Computed values

## Co₆Cr₃Ga₂In [Immm]
DFT (r2SCAN) results
density: 8.835 g/cm³
mean distance to the nearest neighbour: 2.443 Å
lattice constant a: 4.064 Å
lattice constant b: 5.791 Å
lattice constant c: 12.20 Å
mean distance from In to its 8 nearest neighbours: 2.561 Å

## Ga₄HfSb₄ScZr₂ [Imm2]
hybrid DFT (HSE06) results
calculated band gap: 0.00 eV

## Al₂InN₄Sc [P2/m], at 4 GPa
DFT (r2SCAN) results
lattice constant a: 5.228 Å
lattice constant b: 3.044 Å
lattice constant c: 5.305 Å
density: 5.618 g/cm³
mean distance to the nearest neighbour: 2.101 Å
shortest distance from Al to its first shell of neighbours: 2.057 Å

## SSe₂Zn₃ [P3m1]
hybrid DFT (HSE06) results
calculated band gap: 2.56 eV